Calculated properties

ThRu2Ge2 in I4/mmm, (105) surface by DFT-r2SCAN → work function 3.72 eV
hexagonal gadolinium nickel boride Gd3Ni7B2 in No. 194, (10-10) surface by DFT-r2SCAN → work function 3.31 eV
tetragonal Rh-Cu compound RhCu8 in No. 139, (110) surface by DFT-r2SCAN → work function 4.56 eV
Ho4InSe2 in Cmcm, (011) surface by r2SCAN+rVV10 → work function 2.84 eV
orthorhombic Nb-Au compound NbAu in No. 67, (001) surface by DFT-r2SCAN → work function 4.28 eV
Nb3GaSi in Cmmm, (021) surface by DFT-r2SCAN → work function 4.20 eV
CrIn4 in Im-3m, (321) surface by DFT-r2SCAN → work function 4.06 eV
orthorhombic samarium platinum germanide Sm2Pt3Ge5 in No. 72, (010) surface by DFT-r2SCAN → work function 4.26 eV
tetragonal Cu-Au-Sn compound CuAuSn in No. 139, (001) surface by r2SCAN+rVV10 → work function 4.69 eV
orthorhombic Co-Sn compound Co2Sn in No. 63, (001) surface by DFT-r2SCAN → work function 4.36 eV
monoclinic Cr-Rh compound Cr2Rh5 in No. 15, (110) surface by DFT-r2SCAN → work function 4.62 eV
L21 Co2FeGe, (110) surface by DFT-r2SCAN → work function 4.74 eV